First-principles data

alpha-Al2O3 in R-3c, Re on Al's site, charge -1, spin 1/2, about C1 symmetry, nucleus: Al with 6 O at 1.85 to 2.00 Å, 3.55 Å from the atom with the most spin by PBEsol on HSE06 geometries (remark: the isotropic part lacks core polarization) → a_iso(²⁷Al) 22.9 MHz, b(²⁷Al) = (A∥ − A_iso)/2 1.44 MHz
zinc-blende InP in F-43m, Ta on In's site, net spin 0 μB at charge +2 and 1 μB at charge +1 by DD-r2SCAN (remark: such values missed their lab check) → luminescence band width at 0 K for capture of a hole by the defect with charge +1 0.14 eV
A-type La2O3, fluorine–zirconium defect pair (F(O)–Zr(La)), in its lowest form at each charge by HSE06 (remark: the supercell may bias an open shell's anisotropy; not checked against measurements) → sensitivity of the defect formation energy to biaxial tensile strain in the (001) plane, charge state +1, electron chemical potential at the VBM 39 meV/%, strain derivative of the defect formation energy for uniaxial stress along [100] (tensile strain positive), charge state +1, EF at the VBM, minimum over defect orientations -37 meV/%, max. dE_f/dε over orientations (uniaxial stress ∥ [100], tensile ε > 0, q = +1, EF = E_VBM) 39 meV/%
gaseous GaH(NMe2), name: (dimethylamido)hydridogallium by G0W0@ωB97X-D3(BJ)//ωB97X-D3(BJ) (remark: not checked against measurements) → binding energy of the occupied level numbered 13 from the HOMO, degenerate sets counted once 22.9 eV, binding energy of the occupied level numbered 14 from the HOMO, degenerate sets counted once 25.9 eV, binding energy of the occupied level numbered 15 from the HOMO, degenerate sets counted once 27.5 eV